monoclinic zirconium dioxide (P2₁/c), F-on-O substitution complexed with a F-on-O substitution, charge +1, spin 1/2, on the O site with 3 Zr at a mean 2.09 Å and the O site with 3 Zr at a mean 2.09 Å, about C1 symmetry, nucleus: Zr with 7 O at 2.07 to 2.27 Å, 3.28 Å from the atom with the most spin; r2SCAN on HSE06 geometries (remark: hardly checked against measurements for such a metal; the orbital term is left out, and may be large; the isotropic part lacks core polarization; in a test radical the isotropic part was over 25% off the all-electron value); ⁹¹Zr anisotropic hyperfine coupling constant b (A∥ = a + 2b) -4.35 MHz